Compound & Symmetry & Case & Functional & Result \\
\hline
Mn3Ni4Sb3 & Imm2 & (110) surface & learned potential, on a structure that it relaxed and DFT didn't & ΔE_C* (MLFF energy and relaxation, not DFT-relaxed) 2.08 eV; ΔE_O* (MLFF energy and relaxation, not DFT-relaxed) -0.46 eV; carbon adsorption energy minus oxygen adsorption energy from a machine-learning force field (MLFF), on an MLFF-optimised structure not optimised by DFT 2.54 eV \\
Rh$_{3}$Ga$_{5}$Ge$_{2}$ (rhodium gallium germanide) & I$\bar{4}$3m, cubic & (110) face & learned potential, on a structure that it relaxed and DFT didn't & ΔE_C* (MLFF energy and relaxation, not DFT-relaxed) 2.66 eV; adsorption energy of CH$_{3}$ predicted by a machine-learned interatomic potential on its own optimized structure, with no DFT optimization 0.42 eV; E$_{ads}$(C) − E$_{ads}$(CH$_{3}$) (ML potential energies and geometry, not DFT-relaxed) 2.24 eV \\
intermetallic Co$_{2}$PtCu & P$\bar{3}$m1, trigonal & (0001) face & learned potential, on a structure that it relaxed and DFT didn't & ΔE_C* (MLFF energy and relaxation, not DFT-relaxed) 3.61 eV; adsorption energy of CH$_{3}$ predicted by a machine-learned interatomic potential on its own optimized structure, with no DFT optimization 0.59 eV; E$_{ads}$(C) − E$_{ads}$(CH$_{3}$) (ML potential energies and geometry, not DFT-relaxed) 3.02 eV \\